Simulation summary

| Compound | Space group | System | Functional | Remark | Result |
|---|---|---|---|---|---|
| tetragonal Fe4Al3 | I4/mmm, No. 139 | - | PBEsol | - | formation energy per atom -0.23 eV/atom |
| hexagonal TaW3S8 | P-6m2, No. 187 | - | HSE06 | doubtful: it includes the strain energy of another functional's geometry | formation energy per atom -0.92 eV/atom |
| monoclinic In3Ga4AlP8 | Pm, No. 6 | +2.25% shear, axes [100] and [010] | GFN1-xTB (tight binding) | - | elastic strain energy 0.867 meV atom⁻¹; σ_shear 0.531 GPa |
| TaRu | P4/nmm | - | PBEsol | - | calculated energy band gap 0.00 eV |
| La2Y3PdPt | P-1 | +0.75% biaxial strain in the (001) plane | N12 | - | calculated energy band gap 0.00 eV |
| trigonal Pb2Hg2Se3Te | P3m1, No. 156 | - | PET-OMat-S (machine-learned potential) | - | average volume per atom 32.4 Å³ per atom |
| delafossite YCuO2 | R-3m | +1% biaxial strain in the (0001) plane | PET-OMAD-S+D3(BJ) (machine-learned potential) | - | average volume per atom 15.0 Å³ per atom |
| tetragonal ThCr2Ge2 | I4/mmm, No. 139 | at p = 2.5 GPa | r²SCAN | - | net spin moment 0.00 μB per atom |